DFT results

S at the O site near the interface of a-HfO<sub>2</sub> on ML MoS<sub>2</sub>, 6.0 Å from interface 1 in a-HfO<sub>2</sub>, coordinated by 3 Hf by TASK (remark: one site in one model; a metastable level in HSE06; the same calculation in HSE06 missed its lab check) -> E(+2/+1) − E<sub>v</sub>, 1L-MoS<sub>2</sub> 1.37 eV, E(+1/0) − E<sub>v</sub>, 1L-MoS<sub>2</sub> 0.07 eV
interstitial H near the interface of amorphous SiO2 on monolayer MoS2, 0.4 Å into the monolayer MoS2 from interface 2, bonded to 1 O at charge +1, bonded to 1 S at charge -1 by r2SCAN+rVV10 (remark: one site in one model; includes a wider rearrangement of the stack; the same calculation in HSE06 missed its lab check) -> E(+1/-1) − E<sub>v</sub>, 1L-MoS<sub>2</sub> 1.63 eV